Simulation summary

r²SCAN predicts that a neutral Cu-on-Al antisite in PtCuAl₄ (space group I422) (24-atom cell, from the pure elements) (remark: doubtful: it includes the strain energy of another functional's geometry) has a defect formation energy of 0.7 eV.
MACE-MPA-0 (machine-learned potential) predicts that neutral interstitial Ne in vacancy-ordered double perovskite cesium hexaiodostannate (36-atom cell, from the pure elements) has a defect formation energy of 0.1 eV.